First-principles data

Nb4Fe2Ge (Cmmm), double counting: fixed, bands: r2scan, kelvin: 600 | r²SCAN+DMFT at 600 K with a fixed double counting, paramagnetic | paramagnet's gap by DMFT: 0.0 eV | paramagnet's largest lasting local moment along one axis by DMFT: 1.00 μB | largest instantaneous local moment along one axis by DMFT: 1.99 μB
AgAlS2 (P3m1) | r2SCAN meta-GGA | net magnetic moment: 0.00 μB per atom
SrLaCuN2 (C2/m) | r2SCAN meta-GGA | formation energy: -0.96 eV per atom
In2GeS (I-42d), (110) surface plane | r²SCAN+rVV10 | ionization potential: 5.01 eV